When a selenium substitutional on silicon (SeSi) (site 1 of 2) in keatite (silica) in P4_32_12 (1 of 12 replaced) is calculated with DFT-PBEsol, the calculated widest band gap in the vicinity of the Fermi level is 4.149 eV and the calculated electronic gap between occupied and empty levels is 4.149 eV. Measurements on undoped SiO2 (quartz, P3121) find a band gap of 9.0 eV (approximate). We ran DFT-HSE06 on the (110) face of cobalt pyrovanadate in C2/m (slab thickness = 9.8 Å) and found that its surface energy is 0.3 J m⁻². When MnCoB2 in Pmc21 is calculated with DFT-PBEsol, the density of states within about 0.2 eV of the Fermi energy is 0.631 states/eV per atom, the spin polarization near the Fermi level is -40.10 % and the largest atomic spin magnetic moment is 1.559 μB. We ran DFT-HSE06 on the (11-20) face of Hf2GeN in P6_3/mmc (slab thickness = 6.4 Å) (remark: doubtful: it includes the strain energy of another functional's geometry) and found that its surface energy is 1.7 J m⁻². We ran HISS on the (010) surface of RbLiCdS2 in C2/m (4.2 Å film) and found that its calculated VBM–CBM gap is 3.8 eV. We ran r²SCAN+D3(BJ) on Ga8Te5Se2S in Pm and found that its E_f is -0.5 eV atom⁻¹. When Ga5N2P2Sb in Cm is calculated with DFT-r2SCAN, the density of states within about 0.4 eV of the Fermi energy is 0.119 states/eV per atom. When an aluminum substitutional on mercury (AlHg) in a sheet of mercuric iodide (1 of 8 replaced) is calculated with DFT-r2SCAN (remark: doubtful), the WF is 4.8 eV. When a platinum substitutional on rhodium (PtRh) in RhPd2Cu5 in Fmmm (1 of 4 replaced) is calculated with DFT-r2SCAN, the ΔE_sub is -0.8 eV. When a sheet of Sn5S8Se2 in C2/m (1 layer) is calculated with rVV10, the ionization energy is 6.3 eV. When the (110) face of Cs2SrZn2S4 in C2/m (slab thickness = 11.8 Å) is calculated with DFT-HSE06, the calculated direct band gap is 3.525 eV. We ran DFT-PBEsol on Mg2Cd3Se2Te3 in Imm2 (remark: without LO-TO splitting) and found that its maximum zone-center phonon frequency (no LO-TO splitting) is 288 cm^-1.